Within WC, Fe2La3O3P2 (I4/mmm, #139) is found to have a calculated band gap of 0.0 eV.
Within PET-MAD-S 1.6 (machine-learned potential), CdBaPCl (R3m, #160) (at the lattice parameters of BaSrPCl) is found to have an elastic stiffness c44 of 1.34 GPa and a Poisson's ratio (Hill) of 0.248.
Cd3Zn3Se5Te (P3m1) (-0.8% biaxial strain in the (0001) plane) was studied in MS-PBEl, where its atomic volume equals 27 A^3/atom.
paratellurite (TeO2) was studied in LAK, where its hole effective mass (harmonic mean over directions) equals 2.120 m_e and its median of the energy distribution of optical transitions equals 6.772 eV.